{"formula": "Tl3Pm2YSe6", "sg": "C2/m", "xc": "r2SCAN+rVV10", "electron density-of-states effective mass [mₑ]": 2.7, "effective density of states for electrons at T = 300 K [cm^-3]": 1.1e+20, "energy separation between the two lowest conduction bands [eV]": 0.14, "hole mass [mₑ]": 0.28, "valence band DOS mass [mₑ]": 0.30, "effective DOS Nv (T = 300 K) [cm^-3]": 4.1e+18}
{"formula": "CsRa₂Nb₃O₁₀", "sg": "P4/mmm, no. 123", "xc": "r2SCAN", "electron density-of-states effective mass [mₑ]": 0.86, "effective density of states for electrons at T = 300 K [cm^-3]": 2e+19, "energy separation between the two lowest conduction bands [eV]": 0.28, "hole mass [mₑ]": 2.7, "valence band DOS mass [mₑ]": 5.2, "effective DOS Nv (T = 300 K) [cm^-3]": 3e+20}
{"formula": "C12H8S4", "sg": "P-1", "xc": "r2SCAN+rVV10", "electron density-of-states effective mass [mₑ]": 3.2, "effective density of states for electrons at T = 300 K [cm^-3]": 1.4e+20, "energy separation between the two lowest conduction bands [eV]": 1.07, "hole mass [mₑ]": 5.4, "valence band DOS mass [mₑ]": 6.1, "effective DOS Nv (T = 300 K) [cm^-3]": 3.8e+20}
{"formula": "Hg₂SnF₆", "sg": "P-1, no. 2", "xc": "r2SCAN+rVV10", "electron density-of-states effective mass [mₑ]": 0.66, "effective density of states for electrons at T = 300 K [cm^-3]": 1.4e+19, "energy separation between the two lowest conduction bands [eV]": 2.90, "hole mass [mₑ]": 4.1, "valence band DOS mass [mₑ]": 7.5, "effective DOS Nv (T = 300 K) [cm^-3]": 5.1e+20}